Calculated properties

According to r2SCAN, triclinic CdIn₇Ga₂ON₉ (space group No. 1) has an E_form of -0.29 eV atom⁻¹.